Simulation summary

## Cu(110) + 5.6 O/nm² (adsorbed on the bare surface), lateral cell area of 0.72 nm²
r²SCAN+rVV10 results
remark: a rebuilt layer, which a real surface needn't reach; from a provisional projection
mean O-Cu ICOHP (added O bonded to 4 Cu): -2.30 eV
mean O-Cu bond order ICOBI (added O bonded to 4 Cu): 0.28